DFT results

| compound | system | method | remark | Si 2p binding energy shift with respect to the pristine bulk [eV] |
|---|---|---|---|---|
| diamond cubic Si | complex of substitutional S and N at an interstitial site, charge +1, atom: Si with 1 S at 2.33 Å and 3 Si at 2.34 to 2.38 Å, 2.3 Å from the defect | HSE06 ΔSCF on r2SCAN geometries | such values missed their lab check; one k-point can split like atoms by about 0.3 eV; the frozen core may make Si's shifts 10 to 20% too large | 1.30 |
| zinc-blende Si$_{0.5}$Ge$_{0.5}$ | F at an interstitial site, an ordered alloy, charge -1, atom: Si with 4 Ge at 2.39 to 2.42 Å and 1 F at 2.52 Å, 2.5 Å from the defect | PBEsol ΔSCF on r2SCAN geometries | such values missed their lab check; one k-point can split like atoms by about 0.3 eV; the frozen core may make Si's shifts 10 to 20% too large | -0.29 |